Simulation summary

monoclinic Ba4 Bi4 Cd1 Mg1 in Cm by r²SCAN -> mean distance from Mg to its 4 nearest neighbours 3.046 Å, mean distance from Cd to its 4 nearest neighbours 3.081 Å
LiSc2TaO6 in R3 by DD-RSH-CAM+SOC -> computed smallest direct gap 7.602 eV
trigonal Hf2 S3 Se5 Zr2 in P3m1, +3% (0001) biaxial strain, out-of-plane dimension fixed by r²SCAN+D3(BJ) -> mean distance to the nearest neighbour 2.641 Å, shortest distance from Hf to its first shell of neighbours 2.576 Å, longest distance from Hf to its first shell of neighbours 2.701 Å
orthorhombic Au1 La2 Zn3 in Pmm2 by MACE-MPA-0 (machine-learned potential) -> highest zone-centre vibration of the computed cell 133.2 cm⁻¹
trigonal Al3 As2 P1 in P3m1, at a pressure of 1.5 GPa by PBEsol -> lowest optical phonon at the zone centre (negative if imaginary) 63.43 cm⁻¹, mean lattice thermal conductivity at 300 K 45.75 W/(m K), lattice thermal conductivity across the c axis at 300 K 49.65 W/(m K), lattice thermal conductivity along the c axis at 300 K 37.96 W/(m K), mean lattice thermal conductivity at 300 K with a single isotope of each element 45.75 W/(m K)
hexagonal Br2 I1 Li1 in P63/mmc, uniaxial strain ε = +1% along [1-100] by HSE06 -> computed band gap 1.8 eV
hexagonal Au1 Ba1 Pt4 in P-6m2 by HSE12s -> computed band gap 0.0 eV
cubic F6 K2 Mg1 Zn1 in Fm-3m by r²SCAN -> formation energy -3.2 eV/atom